Formula & Space group & Functional & Result \\
\hline
MoCo$_{2}$Zn & P4/mmm, tetragonal & r²SCAN & elastic constant (C11) 262 GPa; elastic constant (C12) 89.2 GPa; elastic constant (C13) 155 GPa; elastic constant (C33) 204 GPa; elastic constant (C44) 149 GPa; elastic constant (C66) 97.2 GPa \\
V2CoIr2CuAl2 & P-4m2 & r²SCAN & reflectance (450 nm) 53 %; reflectance (550 nm) 47 %; reflectance (633 nm) 44 %; reflectance (650 nm) 43 % \\
Ca$_{2}$AlRuO$_{6}$ & P4/mmm, tetragonal & HSE06 & computed least direct gap 2.30 eV \\
TbHP$_{4}$O$_{12}$ & P2$_{1}$/c, monoclinic & r²SCAN & elastic constant (C11) 106 GPa; elastic constant (C12) 12.0 GPa; elastic constant (C13) 26.2 GPa; elastic constant (C22) 72.1 GPa; elastic constant (C23) 15.5 GPa; elastic constant (C33) 65.6 GPa \\